Formula	Case	Theory	Remark	Result
Si0.5Ge0.5(100), with OH on each dimer's Si and H on its Ge, on alternate sides of the row	reaction Ge-H* + MoOCl4 → Ge-MoOCl3* + HCl, 1.22 nm² cell	rev-vdW-DF2//r2SCAN+rVV10	r2SCAN+rVV10 missed its lab check on barriers; one random arrangement of the alloy	saddle-point energy relative to the isolated reactants -0.65 eV
aminated (001) surface of monoclinic HfO2 with bridging NH2 and OH densities of 3.8 and 3.8 nm⁻², respectively	reaction [C4H9S]* + HfCl4 → Cl* + [C4H9S]HfCl3 at a full inhibitor layer of butanethiol (bound by BuSH + NH2* → C4H9S* + NH3; 3.8 per nm²), less one molecule per cell,, 1.06 nm² cell	optB88-vdW//r2SCAN+rVV10	not checked against measurements; the slab has a lower form	reaction energy from the separated reactants to the separated products 0.69 eV
Mo(110) (clean surface)	MoCl5 adsorbed on a full inhibitor layer of butyltrihydroxysilane (bound by Si(nBu)(OH)3 → SiC4H11O3* + ½ H2; 5.2 per nm²), less one molecule per cell,, 1.54 nm² cell	r2SCAN+rVV10	not checked against measurements; includes a rearrangement of the surface; the adsorbed precursor is ionized, so this holds only at about one per cell; the reference layer relaxed to a lower form	energy of molecular adsorption, with negative values meaning bound -2.05 eV
α-cristobalite SiO2(101) with 4.9 NH2 per nm²	MoOCl4 adsorbed, 1.63 nm² cell	r2SCAN+rVV10	the slab has a lower form; the surface is metastable, as it has a lower form	adsorption-induced change in cell dipole moment, positive with the positive end outward -0.79 e Å; ΔE_ZPE of adsorption 0.05 eV; ΔS_ads (harmonic, 250 °C, 1 bar) -185 J/(mol K)
clean TiN(100) surface	reaction C5H13O2Si* + H2O → C5H14O3Si + H* at a full inhibitor layer of trimethoxy(propyl)silane (bound by Si(nPr)(OMe)3 → SiC5H13O2* + CH3O*; 1.7 per nm²), 1.78 nm² cell, gas at 10 Pa	transition-state theory on rev-vdW-DF2//r2SCAN+rVV10	r2SCAN+rVV10 missed its lab check on layers' densities and losses; other bonds change too	Arrhenius Ea of the reaction from the adsorbed state at 250 °C 1.53 eV; log10 of the first-order rate constant for reaction of the adsorbed species, in s⁻¹, at 250 °C -1.6; base-10 logarithm of the reactive sticking coefficient, 250 °C -13.9
W(110), with half a layer of O in threefold hollows (2×1)	reaction MoCl5 → MoCl4* + Cl* at a full inhibitor layer of butanethiol (bound by BuSH → C4H9S* + ½ H2; 5.3 per nm²), 1.70 nm² cell, gas at 10 Pa	transition-state theory on rev-vdW-DF2//r2SCAN+rVV10	not checked against measurements; a higher saddle may lie on the way; a product has no bond to the surface, and might desorb; an inhibitor lifts off the surface, over an unknown barrier; an unconfirmed saddle; each molecule is taken to wait as the bound ion; includes a rearrangement of the surface; the adsorbed precursor is ionized, so this holds only at about one per cell; the inhibitors move aside, over an unknown barrier; the product can fall back, so it assumes a further step that takes 1 s; with estimated vibrations	log10 of the site-normalized net reaction rate in s⁻¹ at 250 °C, with competing channels neglected -13.2; log10 of the site-normalized net reaction rate in s⁻¹ at 400 °C, with competing channels neglected -12.0; log10 of the site-normalized net reaction rate in s⁻¹ at 550 °C, with competing channels neglected -12.3
Ru(0001) (clean surface)	reaction HfCl4 → HfCl3* + Cl* at a full inhibitor layer of acetone (bound by acetone → C3H5O* + ½ H2; 4.4 per nm²), 1.57 nm² cell	optB88-vdW//r2SCAN+rVV10	not checked against measurements; from a constrained structure, not a true saddle; the inhibitors move aside, over an unknown barrier; the top may be a constrained point on the way into the layer	saddle-point energy relative to the isolated reactants -0.61 eV; change in transition-state energy due to the inhibitor (inhibited − uninhibited, most favorable site on each) 1.63 eV
amorphous RuO2 film on Ru(0001) bearing 3.8 OH/nm² (model of the native oxide on Ru)	reaction O-H* + HfCl4 → O-HfCl3* + HCl at a full inhibitor layer of butanethiol (bound by BuSH + OH* → C4H9S* + H2O; 3.8 per nm²), less one molecule per cell,, 1.57 nm² cell, gas at 10 Pa	transition-state theory on r2SCAN+rVV10	not checked against measurements; its electronic state is in doubt; one patch of a glass that a learned potential made; the reference layer relaxed to a lower form; with estimated vibrations	log10 of the site-normalized net reaction rate in s⁻¹ at 150 °C, with competing channels neglected 0.5; log10 of the site-normalized net reaction rate in s⁻¹ at 250 °C, with competing channels neglected 2.8; log10 of the site-normalized net reaction rate in s⁻¹ at 350 °C, with competing channels neglected 3.3